Calculations on an N atom (in C8H19N2OW; bonded to C and W, and to Ga of the surface) of the adsorbed product of the step O-W(NtBu)2(NMe2)* + H2O → O-W(NtBu)2(OH)* + HNMe2 (earlier: W(NtBu)2(NMe2)2 binds at O-H and loses NMe2 as HNMe2) on amorphous InGaZnO4 with 6.9 OH per nm² (coverage 0.86 per nm²) with r2SCAN on r2SCAN+rVV10 geometries (remark: one small patch, and a learned potential made the glass; the surface is metastable, as it has a lower form; the product may have lower forms) yield an atoms-in-molecules (AIM) charge on N in the ground state of -1.30 e, a Bader atomic charge q(N) in the core-hole final state, hole charge counted of -1.19 e and a number of electrons gained by the adsorbate on core-hole formation from Bader analysis, which overestimates the charge transfer of 0.32.